First-principles data

compound; space group; case; theory; remark; result
bare W(110); -; ordered monolayer of C6H6O (R-OH → RO* + ½ H2, R = phenyl); BEEF-vdW on rev-vdW-DF2 geometries; "this kind of calculation missed its lab check; at one density or more, a ring has leant over, and binds through its carbons"; packing density with the lowest energy per molecule (out of 3.54, 4.04 and 4.72) 4.04 molecules/nm²
ordered Hf0.5Zr0.5O2; No. 65; copper-on-zirconium substitution (CuZr); DD-RSH-CAM; "less sure for a partly filled d or f shell; the carriers may be the host's own; a charge may not be stable; this method missed its lab check"; "transition level above valence band (+3/+1) 1.20 eV; transition level below conduction band (+3/+1) 5.32 eV"